{"formula": "monoclinic WSSe", "sg": "Pm, No. 6", "xc": "PBE+D3(BJ)", "mean spacing of the layers [Å]": 6.247}
{"formula": "hexagonal titanium rhenium silicide (TiReSi)", "sg": "P-62m, No. 189", "case": "(10-10) slab, 7.8 Å thin film", "xc": "PBEsol", "density of states within about 0.2 eV of the Fermi level [states/eV per atom]": 0.767}
{"formula": "2H-TaS2", "case": "2D sheet, 4-layer", "xc": "PBE+D3(BJ)", "density of states within about 0.2 eV of the Fermi level [states/eV per atom]": 0.735}
{"formula": "tetragonal lithium silver chloride (LiAgCl2)", "sg": "P4/mmm, No. 123", "xc": "PBEsol", "hole mass (harmonic mean over directions) [m_e]": 0.626, "shear modulus (Hill average) [GPa]": 13.27, "Young's modulus (Hill average) [GPa]": 36.41, "elastic constant C11 [GPa]": 64.48, "elastic constant C12 [GPa]": 42.81}
{"formula": "rhombohedral scandium aluminum nitride (ScAlN2)", "sg": "R-3m, No. 166", "case": "(10-10) slab, 3.5 Å thin film", "xc": "PBE", "calculated smallest direct gap [eV]": 2.000}
{"formula": "Ta2O5", "sg": "Cmmm", "case": "(010) surface, 19.7 Å film", "xc": "r2SCAN", "electron affinity [eV]": 4.6, "measured": "Ta2O5 (phase not stated): electron affinity 3.2 eV"}
{"formula": "bcc Ag", "xc": "WC", "remark": "doubtful", "density of states within about 0.4 eV of the Fermi level [states/eV per atom]": 0.283}
{"formula": "indium antimonide (InSb)", "case": "(110) slab, 11.6 Å thin film", "xc": "revTPSS", "electron affinity [eV]": 3.9, "measured": "electron affinity 4.59 eV (single crystal, (110) face, photoelectric threshold minus gap)"}
{"formula": "PdSb2", "sg": "Pa-3", "case": "(001) surface, 6.5 Å film", "xc": "PBEsol", "remark": "doubtful", "density of states within about 0.2 eV of the Fermi level [states/eV per atom]": 0.285}
{"formula": "PbO-type FeTe", "case": "2D sheet, 1 ML", "xc": "PBE+D2", "remark": "doubtful", "density of states within about 0.2 eV of the Fermi level [states/eV per atom]": 0.772, "spin polarisation near the Fermi level [%]": 32.71}
{"formula": "NaZnAs", "sg": "P4/nmm", "case": "neutral Zn vacancy, 24-atom cell", "xc": "r2SCAN", "remark": "doubtful", "net spin moment of the cell [μB]": 0.222, "largest spin moment on one atom [μB]": 0.023}
{"formula": "GeS2", "sg": "P42/nmc", "case": "sheet, 2 layers", "xc": "LDA", "calculated smallest direct gap [eV]": 1.531}